compound  symmetry  case  functional  remark  result
Co₂Ni₂GeSi  P4mm  -  GGA-PBEsol  -  density of states within about 0.2 eV of the Fermi energy 1.181 states/eV per atom; spin polarization near E_F -36.88 %; maximum local spin moment 0.342 Bohr magnetons
ordered InAs₀.₂₅Sb₀.₇₅  P3m1  -  LDA  -  density of states within about 0.2 eV of the Fermi energy 0.042 states/eV per atom
Mo₃IrRhAl₃  P3m1  -  LDA  doubtful: the average over energy may be far from the value at the Fermi level itself, and can even change the other way  density of states within about 0.2 eV of the Fermi energy 0.519 states/eV per atom
ordered Ba₀.₇₅Sr₀.₂₅  Pmm2  -  LDA  -  density of states within about 0.2 eV of the Fermi energy 1.484 states/eV per atom; mean magnitude of the group velocity on the Fermi surface 2.267 10⁵ m/s
HfTiSe₂Te₂  P3m1  -  rev-vdW-DF2  -  density of states within about 0.2 eV of the Fermi energy 0.345 states/eV per atom
TiS  P6̄m2  -  GFN1-xTB (tight binding)  -  density of states within about 0.2 eV of the Fermi energy 2.123 states/eV per atom; mean magnitude of the group velocity on the Fermi surface 0.600 10⁵ m/s
MgLaNi4  F-43m  -  LDA  -  density of states within about 0.2 eV of the Fermi energy 0.947 states/eV per atom
TiMoGe4  F222  -  HISS  -  density of states within about 0.2 eV of the Fermi energy 0.198 states/eV per atom
V₄S₃O₃  C2  -  BLYP  -  density of states within about 0.2 eV of the Fermi energy 0.668 states/eV per atom; spin polarization near E_F 98.94 %; maximum local spin moment 1.894 Bohr magnetons
MoRu₂  P6̄m2  -  LDA  -  density of states within about 0.2 eV of the Fermi energy 0.904 states/eV per atom
Ti₂MoAl  Ama2  -  GGA-PBEsol  -  density of states within about 0.2 eV of the Fermi energy 1.417 states/eV per atom; Hill shear modulus 37.23 GPa; Hill Young's modulus E_H 103.2 GPa; Poisson's ratio (Voigt–Reuss–Hill average) 0.386; longitudinal sound velocity v_l (polycrystalline) 5.872 km s⁻¹; S-wave velocity of the polycrystalline material 2.529 km s⁻¹
L1₂-ordered Pt₃Ag  -  uniaxial ε_[001] = +1.6%, ε_⊥ = 0  GGA-PBEsol  doubtful  density of states within about 0.2 eV of the Fermi energy 0.936 states/eV per atom
RhGeO4  Cmmm  -1% uniaxial strain along [010]  vdW-DF3-opt1  -  density of states within about 0.2 eV of the Fermi energy 0.473 states/eV per atom; strain energy 1.604 meV atom⁻¹; uniaxial stress σ (positive in tension) -5.413 GPa
PtAgCu2  Cmmm  -  HISS  -  density of states within about 0.2 eV of the Fermi energy 0.195 states/eV per atom; mean magnitude of the group velocity on the Fermi surface 11.19 10⁵ m/s
ZrTaSi  I4/mmm  under +4.5% shear between [001] and [100]  HSE  -  density of states within about 0.2 eV of the Fermi energy 0.356 states/eV per atom; strain energy 11.31 meV atom⁻¹; shearing stress 4.441 GPa
β-WP₂  -  under +2.25% shear between [010] and [100]  AM05  -  density of states within about 0.2 eV of the Fermi energy 0.179 states/eV per atom
B₃GaSb₄  P3m1  -  r2SCAN+D4  -  density of states within about 0.2 eV of the Fermi energy 0.118 states/eV per atom
SnGe  C2/m  -  GGA-PBEsol  -  density of states within about 0.2 eV of the Fermi energy 0.045 states/eV per atom
MgZrAg  P6₃/mmc  -  HSE  -  density of states within about 0.2 eV of the Fermi energy 0.510 states/eV per atom
LaNiZnGe  R3m  -  OFR2  -  density of states within about 0.2 eV of the Fermi energy 0.656 states/eV per atom; mean magnitude of the group velocity on the Fermi surface 3.694 10⁵ m/s
ordered Sr₂Zn₀.₅Mg₀.₅  P4/mmm  -  r²SCAN  -  density of states within about 0.2 eV of the Fermi energy 0.911 states/eV per atom
TiTaSi  P4/nmm  -  optB88-vdW  -  density of states within about 0.2 eV of the Fermi energy 0.618 states/eV per atom
Lu2AsBi  R-3m  -1.2% biaxial strain in the (0001) plane  HSE  -  density of states within about 0.2 eV of the Fermi energy 0.126 states/eV per atom; strain energy 2.922 meV atom⁻¹; mean biaxial stress (tension positive) -1.491 GPa
NbO  Pm3̄m  +0.5% [111] uniaxial strain  r²SCAN  -  density of states within about 0.2 eV of the Fermi energy 0.334 states/eV per atom; strain energy 0.300 meV atom⁻¹; uniaxial stress σ (positive in tension) 1.552 GPa